Simulation summary

a vacuum-separated ZrO2 (001) slab containing 6 cation planes and constructed from the tetragonal structure (space group P42/nmc) (orientation given for a 3.6 × 3.6 × 5.2 Å bulk cell, excess oxygen bound as peroxide, 2 O per 26 Å² cell on each surface) was studied in HSE06 on r2SCAN+rVV10 geometries (remark: not checked against measurements; the k-mesh can miss a band edge), where its ionisation energy (mean of both faces) equals 7.55 eV, its electron affinity (mean of both faces) equals 3.32 eV and its calculated band gap (counting any surface states) equals 4.24 eV.
a free-standing (110) slab of polar orthorhombic (Pca21) HfO2 with 8 cation layers (peroxide-type oxygen adsorption on both sides, 3 O per side per 36 Å² cell, polar c-axis) was studied in r2SCAN+rVV10 (remark: not checked against measurements; the k-mesh can miss a band edge), where its ionisation energy (face with the higher vacuum level) equals 7.24 eV, its ionisation energy (face with the lower vacuum level) equals 6.79 eV, its electron affinity (face with the higher vacuum level) equals 4.31 eV, its electron affinity (face with the lower vacuum level) equals 3.86 eV and its calculated band gap (counting any surface states) equals 2.93 eV.
a free-standing (010) slab of polar orthorhombic (Pca21) Hf0.5Zr0.5O2 with 6 cation layers (P ∥ c, alternating Hf/Zr planes, 2 HCl(ads)/27 Å² on each face) was studied in HSE06 on r2SCAN+rVV10 geometries (remark: not checked against measurements; sensitive to the arrangement of H; the k-mesh can miss a band edge), where its ionisation energy (mean of both faces) equals 8.64 eV, its electron affinity (mean of both faces) equals 3.85 eV and its calculated band gap (counting any surface states) equals 4.79 eV.